Calculated properties

[Hf(CH3O3S)(OH)3(H2O)2] in water, distorted octahedral, singlet, ligand bound by 1 sulfuryl O; ligand, in any protonation state: methanesulfonate by ωB97M-V/SMD//B3LYP-D4 with no outer waters → Wiberg bond order from Hf to the ligand's sulfuryl O 0.43, smallest Hf–O(hydroxide) Wiberg bond index (WBI) 0.85, highest WBI among the Hf–OH bonds 0.87, minimum hafnium–water Wiberg bond index 0.30, max. WBI(Hf–OH2) 0.32
[Hf(H2NSO3)(OH)3(H2O)2] in water, distorted octahedral, singlet, ligand bound by 1 sulfuryl O; ligand, in any protonation state: sulfamate by ωB97M-V/SMD//B3LYP-D4 with no outer waters → Wiberg bond order from Hf to the ligand's sulfuryl O 0.40, smallest Hf–O(hydroxide) Wiberg bond index (WBI) 0.85, highest WBI among the Hf–OH bonds 0.88, minimum hafnium–water Wiberg bond index 0.31, max. WBI(Hf–OH2) 0.32